Calculated properties

compound  symmetry  functional  result  experimental value
orthorhombic Ba2BiSb2  No. 71  r2SCAN+rVV10  absolute value of the nuclear quadrupole coupling constant of bismuth 1296 MHz; maximum bismuth nuclear quadrupole resonance (NQR) frequency 214 MHz; principal component of the electric field gradient at the antimony site 35.9 ×10²¹ V/m²; antimony electric field gradient (EFG) asymmetry parameter 0.95; absolute value of the nuclear quadrupole coupling constant of antimony 471 MHz; maximum antimony nuclear quadrupole resonance (NQR) frequency 126 MHz  -
CoAs2  Pbca  r2SCAN meta-GGA  formation energy -0.2 eV atom⁻¹  CoAs2 (marcasite, Pnnm): formation enthalpy = -22 kcal/mol (298 K)
HfCuAu  P4/mmm  r2SCAN meta-GGA  mean atomic volume 17 Å³/atom  -
cubic ScMgNiIr  No. 216  r2SCAN meta-GGA  bulk modulus 133 GPa  -